Formula	System	Functional	Remark	new chlorine–hafnium bond length in the product [angstrom]
a-HfOF2	ligand transfer F* + SiHCl(CH3)2 → Cl* + SiHF(CH3)2, which hands Cl to a top Hf atom (originally bonded to 6 F), 1.39 nm² cell	r2SCAN+rVV10	one site of one small amorphous model	2.30